r2SCAN meta-GGA run on Hf5ZrC3N3 (Amm2), neutral Zr-on-Hf antisite (next to 4 C and 2 N), 24-atom cell, from the pure elements finished: defect formation enthalpy ΔHf = 0.10 eV
r2SCAN meta-GGA run on AlAg2 (Fmmm, no. 69) finished: volume = 16.4 Å³/atom
GGA-PBEsol run on (0 1 0)-oriented HgAg2GeS3Te surface (Cm, no. 8), 4.0 Å thin film finished: calculated band-gap energy = 1.56 eV
r2SCAN meta-GGA run on Y5Bi4Se (I4/m), (100) surface, 9.7 Å film finished: surface energy σ = 0.75 J m-2
GGA-PBEsol run on In3Se (R-3m) finished: volume = 25.9 Å³/atom
PET-OMat-S+D3(BJ) (machine-learned potential) run on HfO2 (P42/nmc), (100) surface, 5.3 Å film (remark: doubtful: the cell's symmetry or starting geometry may have kept it from a lower structure) finished: surface energy σ = 2.11 J m-2
BEEF-vdW run on BaMgAu, (101) film, about 12 Å thick (on the ordered crystal's own axes), with Cu for the outermost Au finished: workfunction = 3.46 eV
r²SCAN+rVV10 run on Y3IrNi2Al3 (P-62m), (10-10) surface, 6.0 Å film finished: calculated band-gap energy = 0.00 eV
HSE06 hybrid DFT run on (1 0 1)-oriented Al5Ni4Ru surface (P4/mmm, no. 123), 11.4 Å thin film finished: calculated band-gap energy = 0.00 eV
r2SCAN meta-GGA run on Fe4Si3Ge5 (C2, no. 5) finished: mh* (harmonic average over directions) = 0.250 m₀, G_Hill = 74.13 GPa, aggregate Young's modulus Y (VRH) = 187.9 GPa, mixing energy relative to FeGe2 and FeSi2 in the P42/mnm structure = 15.50 meV/atom, Poisson's ratio from the Hill-averaged bulk and shear moduli = 0.268, speed of sound (longitudinal, polycrystalline) = 6.288 km/s
DFT-LDA run on Al2YLa (P4/mmm, no. 123), substitutional Cd impurity at the Al site, site fraction 1/16 finished: density of states within about 0.4 eV of the Fermi energy = 0.550 states/eV per atom
GGA-PBEsol run on Zn4YMg8 (I4/mmm, no. 139), substitutional Li impurity at the Mg site (14-fold site), site fraction 1/32 finished: density of states within about 0.4 eV of the Fermi energy = 0.354 states/eV per atom
EAM (force field) run on ZrPtNi3Pd (R3m) (remark: doubtful: the cell and its end members may not have kept one structure) finished: mixing energy relative to ZrPtNi4 and ZrPtPd4 in the F-43m structure = 65.25 meV/atom
HSE06 hybrid DFT run on (1 1 1)-oriented Tl3Sr surface (Pm-3m, no. 221), 11.3 Å thin film (remark: doubtful: it includes the strain energy of another functional's geometry) finished: surface energy σ = 0.41 J m-2
HSE06 hybrid DFT run on NiIrV6 (Pm-3, no. 200), substitutional Co impurity at the Ir site, site fraction 1/4 finished: density of states within about 0.4 eV of the Fermi energy = 0.693 states/eV per atom
GGA-PBEsol run on GaZn2Ir2 (P4/mbm, no. 127), neutral Zn vacancy defect, 30 atoms per supercell, pure elements as reference finished: defect formation enthalpy ΔHf = 1.73 eV